Compound & Case & Method & Remark & Core-level C 1s binding energy (from the vacuum level of the adsorbate-free surface, calibrated to one measured line) [eV] \\
\hline
α-cristobalite SiO2(101) with 4.9 single silanols per nm² & C atom (in C6H21HfN3O4Ta; bonded to 3 H and N; one of 6 alike) of the adsorbed product of the step Ta-O-H* + Hf(NMe2)4 → Ta-O-Hf(NMe2)3* + HNMe2 (earlier: TaCl5 binds at O-H and loses Cl as HCl, then H2O replaces the grafted group's Cl with OH, releasing HCl (four times)), coverage 0.61 per nm² & r²SCAN ΔSCF on r²SCAN+rVV10 geometries & its lab check passed, but had no case like this; the product may have lower forms & 290.61 \\